{"formula": "amorphous Sb53Te47", "xc": "r2SCAN+rVV10", "remark": "a learned potential made the glass; this method failed its lab check; its conductivities tend to be low", "thermal conductivity at 100 K from Allen-Feldman theory [W/mK]": 0.152, "thermal conductivity at 150 K from Allen-Feldman theory [W/mK]": 0.158, "thermal conductivity at 200 K from Allen-Feldman theory [W/mK]": 0.161, "thermal conductivity at 250 K from Allen-Feldman theory [W/mK]": 0.162, "thermal conductivity at 400 K from Allen-Feldman theory [W/mK]": 0.163, "thermal conductivity at 500 K from Allen-Feldman theory [W/mK]": 0.163}
{"formula": "amorphous Sb15Si15Se70", "xc": "r2SCAN+rVV10", "remark": "a learned potential made the glass; this method failed its lab check; its conductivities tend to be low", "thermal conductivity at 100 K from Allen-Feldman theory [W/mK]": 0.119, "thermal conductivity at 150 K from Allen-Feldman theory [W/mK]": 0.126, "thermal conductivity at 200 K from Allen-Feldman theory [W/mK]": 0.129, "thermal conductivity at 250 K from Allen-Feldman theory [W/mK]": 0.130, "thermal conductivity at 400 K from Allen-Feldman theory [W/mK]": 0.133, "thermal conductivity at 500 K from Allen-Feldman theory [W/mK]": 0.133}
{"formula": "non-crystalline Ga0.11Sb0.55Te0.16Se0.18", "xc": "r2SCAN+rVV10", "remark": "a learned potential made the glass; this method failed its lab check; its conductivities tend to be low", "thermal conductivity at 600 K from Allen-Feldman theory [W/mK]": 0.154}
{"formula": "non-crystalline Ge0.17Si0.33S0.5", "xc": "r2SCAN+rVV10", "remark": "a learned potential made the glass; this method failed its lab check; its conductivities tend to be low", "thermal conductivity at 100 K from Allen-Feldman theory [W/mK]": 0.188, "thermal conductivity at 150 K from Allen-Feldman theory [W/mK]": 0.217, "thermal conductivity at 200 K from Allen-Feldman theory [W/mK]": 0.233, "thermal conductivity at 250 K from Allen-Feldman theory [W/mK]": 0.243, "thermal conductivity at 400 K from Allen-Feldman theory [W/mK]": 0.257, "thermal conductivity at 500 K from Allen-Feldman theory [W/mK]": 0.260}
{"formula": "non-crystalline Si–N (66 at.% Si and 34 at.% N, 2.551 g/cm3)", "xc": "r2SCAN+rVV10", "remark": "a learned potential made the glass; this method failed its lab check; its conductivities tend to be low", "thermal conductivity at 100 K from Allen-Feldman theory [W/mK]": 0.431, "thermal conductivity at 150 K from Allen-Feldman theory [W/mK]": 0.628, "thermal conductivity at 200 K from Allen-Feldman theory [W/mK]": 0.757, "thermal conductivity at 250 K from Allen-Feldman theory [W/mK]": 0.842, "thermal conductivity at 400 K from Allen-Feldman theory [W/mK]": 0.968, "thermal conductivity at 500 K from Allen-Feldman theory [W/mK]": 1.01}
{"formula": "amorphous Zr75Al13Si12 oxide", "xc": "r2SCAN+rVV10", "remark": "a learned potential made the glass; this method failed its lab check; its conductivities tend to be low", "thermal conductivity at 100 K from Allen-Feldman theory [W/mK]": 0.466, "thermal conductivity at 150 K from Allen-Feldman theory [W/mK]": 0.669, "thermal conductivity at 200 K from Allen-Feldman theory [W/mK]": 0.815, "thermal conductivity at 250 K from Allen-Feldman theory [W/mK]": 0.919, "thermal conductivity at 400 K from Allen-Feldman theory [W/mK]": 1.08, "thermal conductivity at 500 K from Allen-Feldman theory [W/mK]": 1.13}
{"formula": "non-crystalline Al0.72Si0.28O1.64", "xc": "r2SCAN+rVV10", "remark": "a learned potential made the glass; this method failed its lab check; its conductivities tend to be low", "thermal conductivity at 600 K from Allen-Feldman theory [W/mK]": 1.58}
{"formula": "non-crystalline Si0.74Li0.2Ca0.06O1.64", "xc": "r2SCAN+rVV10", "remark": "a learned potential made the glass; this method failed its lab check; its conductivities tend to be low", "thermal conductivity at 100 K from Allen-Feldman theory [W/mK]": 0.468, "thermal conductivity at 150 K from Allen-Feldman theory [W/mK]": 0.646, "thermal conductivity at 200 K from Allen-Feldman theory [W/mK]": 0.771, "thermal conductivity at 250 K from Allen-Feldman theory [W/mK]": 0.860, "thermal conductivity at 400 K from Allen-Feldman theory [W/mK]": 1.02, "thermal conductivity at 500 K from Allen-Feldman theory [W/mK]": 1.08}
{"formula": "non-crystalline HfZrOxNy (Hf:Zr = 65:35, O:N = 61:39)", "xc": "r2SCAN+rVV10", "remark": "a learned potential made the glass; this method failed its lab check; its conductivities tend to be low", "thermal conductivity at 100 K from Allen-Feldman theory [W/mK]": 0.417, "thermal conductivity at 150 K from Allen-Feldman theory [W/mK]": 0.574, "thermal conductivity at 200 K from Allen-Feldman theory [W/mK]": 0.694, "thermal conductivity at 250 K from Allen-Feldman theory [W/mK]": 0.782, "thermal conductivity at 400 K from Allen-Feldman theory [W/mK]": 0.924, "thermal conductivity at 500 K from Allen-Feldman theory [W/mK]": 0.968}
{"formula": "amorphous Hf48Al25La16Ti11 oxide", "xc": "r2SCAN+rVV10", "remark": "a learned potential made the glass; this method failed its lab check; its conductivities tend to be low", "thermal conductivity at 100 K from Allen-Feldman theory [W/mK]": 0.369, "thermal conductivity at 150 K from Allen-Feldman theory [W/mK]": 0.519, "thermal conductivity at 200 K from Allen-Feldman theory [W/mK]": 0.636, "thermal conductivity at 250 K from Allen-Feldman theory [W/mK]": 0.723, "thermal conductivity at 400 K from Allen-Feldman theory [W/mK]": 0.867, "thermal conductivity at 500 K from Allen-Feldman theory [W/mK]": 0.912}
{"formula": "non-crystalline Al0.56Si0.3P0.14O1.79", "xc": "r2SCAN+rVV10", "remark": "a learned potential made the glass; the cells have voids; this method failed its lab check; its conductivities tend to be low", "thermal conductivity at 100 K from Allen-Feldman theory [W/mK]": 0.439, "thermal conductivity at 150 K from Allen-Feldman theory [W/mK]": 0.639, "thermal conductivity at 200 K from Allen-Feldman theory [W/mK]": 0.785, "thermal conductivity at 250 K from Allen-Feldman theory [W/mK]": 0.892, "thermal conductivity at 400 K from Allen-Feldman theory [W/mK]": 1.08, "thermal conductivity at 500 K from Allen-Feldman theory [W/mK]": 1.14}
{"formula": "non-crystalline Hf0.73Nb0.17La0.1O2.035", "xc": "r2SCAN+rVV10", "remark": "a learned potential made the glass; this method failed its lab check; its conductivities tend to be low", "thermal conductivity at 100 K from Allen-Feldman theory [W/mK]": 0.406, "thermal conductivity at 150 K from Allen-Feldman theory [W/mK]": 0.555, "thermal conductivity at 200 K from Allen-Feldman theory [W/mK]": 0.667, "thermal conductivity at 250 K from Allen-Feldman theory [W/mK]": 0.749, "thermal conductivity at 400 K from Allen-Feldman theory [W/mK]": 0.881, "thermal conductivity at 500 K from Allen-Feldman theory [W/mK]": 0.923}